Simulation summary

r2SCAN+rVV10 predicts that a 2-atom Sn cluster on Ru(0001), with a full layer of H in fcc hollows (lowest flat-lying form) has a shortest Sn-Sn distance in the cluster of 3.05 angstrom, a shortest distance to a surface Ru atom of 2.69 angstrom, a total Bader charge of the cluster of 0.89 e, a total Hirshfeld spin moment of the cluster of 0.0 Bohr magnetons and a metal–support adhesion energy of the whole cluster, with the free cluster held in its adsorbed shape (positive if bound) of 4.98 eV. r2SCAN+rVV10 predicts that a 2-atom Sn cluster on bare GaAs(110) (lowest flat-lying form) has a shortest Sn-Sn distance in the cluster of 2.87 angstrom, a shortest distance to a surface As atom of 2.77 angstrom, a total Bader charge of the cluster of 0.38 e, a total Hirshfeld spin moment of the cluster of 0.0 Bohr magnetons and a metal–support adhesion energy of the whole cluster, with the free cluster held in its adsorbed shape (positive if bound) of 3.22 eV. r2SCAN+rVV10 predicts that Sn ad-cluster of 2 atoms on a freestanding MoS2 sheet one layer thick, lacking one in 16 of its top S atoms (lowest flat-lying form) (remark: the flat form isn't level) has a shortest Sn-Sn distance in the cluster of 2.83 angstrom, a shortest distance to a surface S atom of 2.61 angstrom, a total Bader charge of the cluster of 0.90 e, a total Hirshfeld spin moment of the cluster of 0.0 Bohr magnetons and a metal–support adhesion energy of the whole cluster, with the free cluster held in its adsorbed shape (positive if bound) of 3.71 eV.